| Crystal | Symmetry | Case | Method | Remark | Result |
|---|---|---|---|---|---|
| trigonal ZrSn2O6 | P-31m | Sc incorporated on the Zr sublattice (Sc(Zr)), on 1 of 6 sublattice sites | DFT-r2SCAN | - | net spin magnetic moment per cell 1 μB; largest on-site spin moment 0.072 μB |
| tetragonal Ni3Au | I4/mmm | - | DFT-PBEsol | - | net spin magnetic moment per cell 8.196 μB; largest on-site spin moment 0.551 μB |
| FrOsF6 | R-3 | neutral F vacancy, 24-atom cell | DFT-PBEsol | - | net spin magnetic moment per cell 10 μB |
| trigonal KMnSbCl6 | P312 | neutral H interstitial defect (H(i)), 27 atoms/cell | DFT-PBEsol | - | net spin magnetic moment per cell 14 μB; largest on-site spin moment 4.397 μB |
| tetragonal tungsten trioxide (WO3) | P-421m | Re incorporated on the W sublattice (Re(W)), on 1 of 8 sublattice sites | HISS | doubtful | net spin magnetic moment per cell 0.500 μB; largest on-site spin moment 0.137 μB |
| hexagonal Ba4Ta2O9 | P63/m | Bi incorporated on the Ba sublattice (Bi(Ba)) (site 3 of 3), on 1 of 8 sublattice sites | DFT-PBEsol | - | net spin magnetic moment per cell 1 μB; largest on-site spin moment 0.377 μB |
| trigonal In2GaAl3As6 | P3m1 | neutral Al-site vacancy (V(Al)) (site 1 of 3), 36 atoms/cell | mBEEF | doubtful | net spin magnetic moment per cell 0.333 μB; largest on-site spin moment 0.037 μB |
| Ba2SrO3 | Fddd | N substituting for O (site 1 of 2), 1 in 12 | PBEsol+SOC | - | net spin magnetic moment per cell 0.999 μB; highest atom-resolved orbital moment mL in absolute value 0.029 μB |
| monoclinic Cs5H4Br | C2/m | neutral Cs-site vacancy (V(Cs)) (next to 6 H), 30 atoms/cell | PBEsol+D3(BJ) | - | net spin magnetic moment per cell 1 μB; largest on-site spin moment 0.029 μB |
| Al6C3N2 | R-3m | Re substituting for Al (next to 1 N), 1 in 24 | DFT-r2SCAN | doubtful | net spin magnetic moment per cell 0.403 μB |
| chalcopyrite silver aluminum sulfide | - | Ni incorporated on the Al sublattice (Ni(Al)), on 1 of 10 sublattice sites | DFT-r2SCAN | - | net spin magnetic moment per cell 3 μB; largest on-site spin moment 1.506 μB |
| Al5As2Sb3 | R3m | neutral Al vacancy (site 1 of 5), 40-atom cell | r2SCAN+D3(BJ)-ATM | - | net spin magnetic moment per cell 1.092 μB; largest on-site spin moment 0.251 μB |
| rhombohedral InGa6P7 | R3 | neutral Ga-site vacancy (V(Ga)) (site 2 of 2), 28 atoms/cell | DFT (LDA) | doubtful: the moment doesn't fit the electron count, so bands are partly filled on this k-mesh | net spin magnetic moment per cell 1.205 μB; largest on-site spin moment 0.395 μB |
| orthorhombic CuPbAsS3 | Pmn21 | Cl incorporated on the S sublattice (Cl(S)) (site 3 of 4), on 1 of 12 sublattice sites | r2SCAN+rVV10 | - | net spin magnetic moment per cell 1 μB; largest on-site spin moment 0.306 μB |
| trigonal NaSrVF6 | P312 | neutral native F interstitial (F(i)), 27 atoms/cell | DFT-PBEsol | - | net spin magnetic moment per cell 5 μB; largest on-site spin moment 1.375 μB |
| epsilon-InSe | P-6m2 | Al substituting for Se (site 1 of 2), 1 in 16 | DFT (LDA) | doubtful: the moment doesn't fit the electron count, so bands are partly filled on this k-mesh | net spin magnetic moment per cell 0.557 μB; largest on-site spin moment 0.182 μB |
| α-V2O5 | Pmmn | Ga substituting for V, 1 in 8 | LDA+U | - | net spin magnetic moment per cell 2 μB; largest on-site spin moment 1.440 μB |
| two-layer pseudowollastonite (calcium metasilicate) | - | Ag incorporated on the Ca sublattice (Ag(Ca)) (site 2 of 2), on 1 of 6 sublattice sites | DFT-r2SCAN | - | net spin magnetic moment per cell 1 μB; largest on-site spin moment 0.512 μB |
| thortveitite-type scandium pyrogermanate | - | vanadium incorporated on the Ge sublattice, 25% V doping | DFT-PBEsol | - | net spin magnetic moment per cell 1 μB; largest on-site spin moment 0.746 μB |
| rutile-type silica | - | Cr incorporated on the Si sublattice (Cr(Si)), on 1 of 16 sublattice sites | DFT-PBEsol | - | net spin magnetic moment per cell 2 μB; largest on-site spin moment 1.705 μB |
| tetragonal Co5Pt3Pd2 | P4/mmm | Au incorporated on the Co sublattice (Au(Co)) (next to 4 Co, 4 Pd and 4 Pt), 10% Au doping | DFT-r2SCAN | - | net spin magnetic moment per cell 22.27 μB |
| cubic TiPdGe | F-43m | neutral Ti-site vacancy (V(Ti)), 48 atoms/cell | DFT-PBEsol | doubtful: the moment doesn't fit the electron count, so bands are partly filled on this k-mesh | net spin magnetic moment per cell 1.126 μB; largest on-site spin moment 0.055 μB |
| SnGeO4 | Cmmm | B substituting for Ge, 1 in 8 | DFT-r2SCAN | - | net spin magnetic moment per cell 1 μB; largest on-site spin moment 0.362 μB |
| monoclinic TiVCl6 | C2/m | Mn incorporated on the vanadium sublattice (Mn(V)), on 1 of 4 sublattice sites | optPBE-vdW | - | net spin magnetic moment per cell 1.999 μB; largest on-site spin moment 4.294 μB |